{"compound": "Ti3SiC2", "space_group": "P63/mmc", "system": "neutral Si vacancy", "method": "optB86b-vdW on r2SCAN geometries", "remark": "not checked against measurements", "formation energy (against bulk Si) [eV]": 2.30}
{"compound": "BN (boron nitride)", "space_group": "F-43m", "system": "carbon at the nitrogen position", "method": "r2SCAN", "distance from the C atom to its nearest neighbour, B (charge 0) [Å]": 1.56, "displacement of the C atom from the lattice site (charge 0) [Å]": 0.08}
{"compound": "monolayer PtSe₂ on monolayer HfS₂ (parallel, AbC AbC stacking)", "system": "stacking listed bottom to top, anions in uppercase, layers strained to a common in-plane lattice constant", "method": "LDA", "remark": "not checked against measurements", "valence band maximum relative to the vacuum above [eV]": -5.730, "conduction band minimum relative to the vacuum above [eV]": -5.425}
{"compound": "amorphous InGaZnO_x (In/Ga/Zn molar ratio 2/2/1)", "system": "O atom (bonded to 1 Ga and 2 Zn at 1.85 to 2.01 Å), pristine, quenched model 2", "method": "HSE06 on r2SCAN geometries", "remark": "such values missed their lab check; a learned potential made the glass; the sign means little, as η is near 1", "quadrupole coupling C_Q of ¹⁷O [MHz]": -4.65}